## aqueous conversion of [B(C4H4O6)(OH)] (trigonal planar, singlet, ligand bound by 2 alcohol O, protonated at carboxyl O ×2) to [B(C4H5O6)(OH)2] (trigonal planar, singlet, ligand bound by 1 alcohol O, protonated at alcohol O and carboxyl O ×2), balanced by liquid water; ligand, in any protonation state: L-tartrate
PBE0-D3(BJ)/SMD//B3LYP-D4 with no outer waters results
remark: not checked against measurements
change in standard Gibbs free energy at 25 °C: 10.4 kJ/mol

## aqueous conversion of [MoF6(H2O)] (capped trigonal prismatic, singlet) to [MoF6(H2O)2] (dodecahedral, singlet), water gained or lost referenced to the liquid
ωB97M-V/SMD//B3LYP-D4 with no outer waters results
remark: not checked against measurements
change in standard Gibbs free energy at 25 °C: 19.4 kJ/mol